zinc-blende SiGe (space group F-43m), W on Si's site, an ordered alloy, charge 0, spin 1, about Td symmetry, nucleus: W with 4 Ge at 2.48 to 2.49 Å, part of the defect and with the most spin by HSE (remark: transition-metal guests' couplings missed their lab check; much of the isotropic part may be the PAW potential's error; the PAW potential made test molecules' isotropic parts too large; the orbital term is left out, and may be large; the isotropic part lacks core polarization; in a test radical the isotropic part was over 25% off the all-electron value) -> principal ¹⁸³W hyperfine value (smallest in size) -44.7 MHz, principal ¹⁸³W hyperfine value (middle in size) -44.7 MHz, principal ¹⁸³W hyperfine value (largest in size) -44.7 MHz